DFT results

We ran r²SCAN on tetragonal B2CRh2Tb (#139) and found that its optical reflectivity R at 450 nm is 52 %, its optical reflectivity R at 550 nm is 49 %, its optical reflectivity R at 633 nm is 49 % and its optical reflectivity R at 650 nm is 49 %.

When cubic GaPd12Y4 (#229) is calculated with r²SCAN, the average volume of yttrium atoms by Bader partitioning is 13.9 Å^3, the average volume of palladium atoms by Bader partitioning is 19.0 Å^3 and the average volume of gallium atoms by Bader partitioning is 11.6 Å^3.